| Formula | Case | Functional | Remark | F–In interatomic distance in the final state for the intended bonding pair [Å] | new C–O bond length in the product [Å] |
|---|---|---|---|---|---|
| bare bixbyite In2O3(111) | ligand transfer O* + CF4 → O-CF3* + F*, which hands F to a top In atom (originally bonded to 5 O), 1.78 nm² cell | r²SCAN+rVV10 | the ligand ends on another atom | 3.68 | 1.33 |